First-principles data

[r2SCAN meta-GGA] Sc5Ir4Ga (P4/mmm), (110) surface, 9.1 Å film: E_vac − EF = 4.05 eV
[HSE06 hybrid DFT] TiVSn (I4/mmm), (001) surface, 14.3 Å film: E_vac − EF = 4.13 eV
[vdW-DF3-opt1] Y5Zn (P4/mmm), (110) surface, 10.0 Å film: E_vac − EF = 3.10 eV
[HSE03] tetragonal CaCu4Zn4 (I4/m), (101) slab, 11.4 Å thick film: E_vac − EF = 4.04 eV
[DFT (PBEsol)] monoclinic Sr2CuGe2 (C2/m), (010) slab, 8.7 Å thick film: E_vac − EF = 2.91 eV
[r2SCAN+D3(BJ)] tetragonal Ca3Mg2Ag (P4/mmm), (110) slab, 7.9 Å thick film: E_vac − EF = 3.00 eV
[HSE06 hybrid DFT] cubic Ta2WMn (Fm-3m), (110) slab, 11.1 Å thick film (remark: doubtful): E_vac − EF = 4.87 eV
[DFT (PBEsol)] AgCu5 (P4/mmm), (110) surface, 7.5 Å film: E_vac − EF = 4.66 eV
[optB88-vdW] Sc2NiAl4Si2, (001)-oriented slab, thickness t ≈ 9 Å (ordered-cell indices), Lu substitution at the outermost Sc sites: E_vac − EF = 3.04 eV
[HISS] γ-SrRh2As2, (101) slab, 7.6 Å thick film: E_vac − EF = 4.19 eV
[optB86b-vdW] rhombohedral InAlTe3 (R3m), two-dimensional (2D) nanosheet, 2L (remark: doubtful): E_vac − EF = 5.33 eV
[DFT (PBEsol)] PdAg4Zn5 (P4/mmm), (101) surface, 6.0 Å film: E_vac − EF = 4.20 eV
[r2SCAN meta-GGA] rhombohedral SrIrZnSn (R3m), (11-20) slab, 4.4 Å thick film: E_vac − EF = 3.23 eV
[DFT-LDA] tetragonal MoFe2Pt3 (P4/mmm), (110) slab, 5.7 Å thick film: E_vac − EF = 4.96 eV
[EV93] Ru3PtGeSi3, (110)-oriented slab, thickness ~11 Å, Pb replacing the outermost Si atoms: E_vac − EF = 3.31 eV
[rev-vdW-DF2] tetragonal Ti2FePt (P4/mmm), (110) slab, 10.1 Å thick film: E_vac − EF = 4.45 eV
[HSE12s] orthorhombic Ti2ZnO (Cmcm), (110) slab, 8.7 Å thick film: E_vac − EF = 3.05 eV
[r2SCAN meta-GGA] Zr3AlN, (110) film, about 10 Å thick: E_vac − EF = 3.28 eV
[HSEsol] BaMg2Au, (001)-oriented slab, ~13 Å thick, indexed on the ordered crystal's axes: E_vac − EF = 3.17 eV
[DFT-LDA] MgAg2Cu, (100)-oriented slab, thickness ≈ 10 Å, indexed as {110} in the underlying tetragonal cell: E_vac − EF = 4.33 eV
[HISS] MgZrZn2, (110)-oriented slab, thickness ~9 Å, Ag replacing the outermost Mg atoms: E_vac − EF = 4.11 eV
[r2SCAN meta-GGA] FeRh2Al8, (001) film, about 11 Å thick (on the ordered crystal's own axes), with Si for the outermost Al (remark: doubtful): E_vac − EF = 4.40 eV
[DFT (PBEsol)] ScPt2In, (110) film, about 7 Å thick, with Al for the outermost In (remark: doubtful): E_vac − EF = 4.38 eV
[r2SCAN+rVV10] Ni7As2Te (I4/mmm), (100) surface, 7.6 Å film: E_vac − EF = 4.79 eV